Computed values

Ta2N (I41/amd, #141); DFT-LDA; theoretical density: 16.42 g/cm3; ⟨dNN⟩: 2.124 Å; a: 4.341 Å; c-axis length: 8.069 Å; ⟨d⟩ from the Ta site to its 3 NNs: 2.157 Å [experimental value: Ta2N (hexagonal): density = 15.81 g/cm³]
Ru2RhNi (Pmmm, #47); DFT (PBEsol); theoretical density: 11.87 g/cm3; ⟨dNN⟩: 2.533 Å; a: 2.629 Å; b: 3.725 Å; c-axis length: 5.194 Å; ⟨d⟩ from the Rh site to its 14 NNs: 2.792 Å